Computed values

The ligand transfer F* + AlCl(CH3)2 → Cl* + AlF(CH3)2, which hands Cl to a top Zn atom (originally bonded to 4 F and 1 O; already with 1 Cl in place of as many F) on surface-fluorinated wurtzite ZnO(10-10), θ(F) = 11.9 nm⁻² (periodic surface cell, 1.34 nm² in area) was studied in r²SCAN+rVV10 (remark: the surface is metastable, as it has a lower form), where its Cl-Zn distance at the transition state (a bond that the reaction forms) equals 2.48 Å, its Al-F distance at the transition state (a bond that the reaction forms) equals 1.75 Å, its Al-Cl distance at the transition state (a bond that the reaction breaks) equals 2.57 Å, its F-Zn distance at the transition state (a bond that the reaction breaks) equals 2.30 Å and its lower bound on the transition state's imaginary frequency equals 47 cm-1.